Computed values

compound & space group & method & net magnetization [μB/atom] \\
\hline
weberite-type La3TaO7 & Cmcm & HSE06 & 0.0 \\
Sc$_4$Ba$_3$O$_9$ & R$\bar{3}$m, rhombohedral & r²SCAN & 0.0 \\
PbSb$_2$Te$_4$ & R$\bar{3}$m, rhombohedral & vdW-DF3-opt2 & 0.0 \\
Al$_2$BeS$_4$ & I$\bar{4}$, tetragonal & HSE06 & 0.0 \\
CaCdF4 & I41/amd & r2SCAN+rVV10 & 0.0 \\
In$_3$CuSe$_5$ & P1, triclinic & r2SCAN+rVV10 & 0.0 \\
ZrSb & P213 & r²SCAN & 0.0 \\
Fe$_5$B$_2$ & Cmmm, orthorhombic & r²SCAN & 1.7 \\
Bi$_2$ZnRa & I4/mmm, tetragonal & r2SCAN+rVV10 & 0.0 \\
TiO2-II & Pbcn & HSE06 & 0.0 \\
antiperovskite SnCa$_3$O & - & r²SCAN & 0.0 \\
Ge5Te6 & R-3m & PBEsol & 0.0 \\